Q: What does PBEsol on HSE06 geometries give for magnesium on the hafnium site next to niobium on the hafnium site in baddeleyite-type hafnium oxide (q = 0, S = 1/2, approximately C1 symmetry) (remark: this charge is never the stable one)?
A: The sum of Hf atomic spin populations is -0.03 electrons, the sum of Mg atomic spin populations is 0.00 electrons, the sum of Nb atomic spin populations is 0.00 electrons and the sum of O atomic spin populations is 1.04 electrons.